Sc12Mg3Zr [P4/mmm]
functional: r2SCAN
formation energy from the elements: 0.04 eV/atom

orthorhombic B7CoSc3 [Cmcm]
functional: r2SCAN
formation energy from the elements: -0.78 eV/atom

monoclinic Co2In5Y4 [P2/m]
functional: r2SCAN
formation energy from the elements: -0.44 eV/atom

tetragonal CaF5Rb4 [I4/m]
functional: r2SCAN
formation energy from the elements: -2.97 eV/atom

monoclinic Mo2Nb3Ti2 [C2/m]
functional: r2SCAN
formation energy from the elements: -0.04 eV/atom

monoclinic C14H13NO4S [P21]
functional: r2SCAN+rVV10
formation energy from the elements: -0.24 eV/atom

orthorhombic Co3Mn2Ta [Cmmm]
functional: r2SCAN
formation energy from the elements: -0.24 eV/atom

cubic InSiV6 [Pm-3]
functional: r2SCAN
formation energy from the elements: -0.18 eV/atom

cubic RuTa15 [Pm-3m]
functional: r2SCAN
formation energy from the elements: -0.07 eV/atom

cubic Ba2O6PuSc [Fm-3m]
functional: r2SCAN+U
formation energy from the elements: -3.42 eV/atom

monoclinic Ac2Ce3LaN6 [C2/m]
functional: r2SCAN
formation energy from the elements: -1.52 eV/atom

Rb5I4Br [I4/mmm]
functional: r2SCAN+rVV10
formation energy from the elements: -1.76 eV/atom

Zr3N4 [Fd-3m]
functional: r2SCAN
formation energy from the elements: -1.76 eV/atom

tetragonal double perovskite Sr2CdWO6 [I4/m]
functional: r2SCAN
formation energy from the elements: -2.62 eV/atom

orthorhombic Al2AuSr [Cmcm]
functional: r2SCAN
formation energy from the elements: -0.53 eV/atom

orthorhombic FO3V2 [Cmcm]
functional: r2SCAN+U
formation energy from the elements: -2.67 eV/atom

triclinic Ga2SeTe3Zn [P1]
functional: r2SCAN+rVV10
formation energy from the elements: -0.51 eV/atom

SrPd2CuGa4 [R-3m]
functional: r2SCAN
formation energy from the elements: -0.48 eV/atom

Ca3La3Sn4 [Amm2]
functional: r2SCAN
formation energy from the elements: -0.83 eV/atom

tetragonal Co4Ga5Ir [P4/mmm]
functional: r2SCAN
formation energy from the elements: -0.24 eV/atom

Sc6Ni2Si [Immm]
functional: r2SCAN
formation energy from the elements: -0.43 eV/atom

orthorhombic STi3 [Cmcm]
functional: r2SCAN
formation energy from the elements: -0.92 eV/atom

monoclinic Mo5Nb2V5 [C2/m]
functional: r2SCAN
formation energy from the elements: -0.08 eV/atom

triclinic Cu4O10Se3 [P-1]
functional: r2SCAN+U
formation energy from the elements: -0.88 eV/atom